Computed values

| Crystal | Symmetry | Functional | Mean atoms-in-molecules (AIM) basin volume for Dy [Å^3] | Mean atoms-in-molecules (AIM) basin volume for Ni [Å^3] | Mean atoms-in-molecules (AIM) basin volume for P [Å^3] |
|---|---|---|---|---|---|
| DyNiP | P63/mmc | r²SCAN | 15.4 | 14.7 | 20.0 |